First-principles data

gaseous MoCl3(NH2)⁻, quartet, anion of: amidotrichloromolybdenum by B2GP-PLYP-D3(BJ)//ωB97X-D3(BJ) (remark: the doublet is spin-contaminated, so the true gap may differ much) -> electronic spin-state splitting E_doublet − E_quartet 0.59 eV
the reaction Al(CH3CH(CH2)CH3)2* → Al(CH3CH(CH2)CH3)* + CH3CH(CH2)CH3* on Al-terminated Al3Ta(110) by r2SCAN+rVV10//rev-vdW-DF2 (remark: this method puts whole depositions too far uphill) -> ΔE of reaction with adsorbates at infinite separation 0.28 eV
antipolar Pbca-ZrO₂ with 25% of the host cations replaced by tin, σ = 0, single SQS configuration, Zr₂₄Sn₈O₆₄ by DFT (PBEsol) (remark: not checked against measurements) -> minimum pseudocubic lattice parameter 5.022 Å, middle pseudocubic lattice parameter 5.074 Å, long-axis lattice parameter of the pseudocubic cell 5.237 Å
baddeleyite-type hafnium oxide, substitutional silicon on the hafnium site paired with substitutional barium on the hafnium site, charge -2, C1 symmetry, local vibrational mode: the highest of 2, mainly a stretch of O-Si by PBEsol at r2SCAN's lattice (remark: its lab check passed, but had no case like this) -> harm. freq. 863 1/cm